First-principles data

Calculations on the etch step (*Ge)3Ge(OH) + H2O(g) + NH3(g) → (*Ge)2Ge(OH)2 + *GeH + NH3(g) (H2O breaking the Ge-Ge back bond, with NH3 as the proton's relay) on Ge(111), with one H on each top Ge atom (1.25 nm² cell) with r2SCAN+rVV10 yield a length of the new Ge-O bond in the product of 1.79 Å and a length of the new Ge-H bond in the product of 1.54 Å.
Calculations on the reaction O-H* + GeCl4 + MeNH2 → O-GeCl3* + MeNH2·HCl (first ligand exchange) on α-cristobalite SiO₂(101) surface with 4.9 single silanol groups/nm² (1.63 nm² cell) with r2SCAN+rVV10 yield a length of the new Ge-O bond in the product of 1.74 Å.